rev-vdW-DF2 run on SiHI3(ads) → SiHI2(ads) + I(ads) on Si-terminated Mo5Si3(110) (remark: it probably has a faster way to split; DFT didn't follow the whole path) finished: TS Si···I distance (bond cleavage) = 2.77 Å, imaginary frequency of the transition state (magnitude, rigid slab) = 27 cm-1, Bader charge on the adsorbate in the transition state (net) = -0.16 e, E_ZPE(TS) − E_ZPE(IS) = -0.01 eV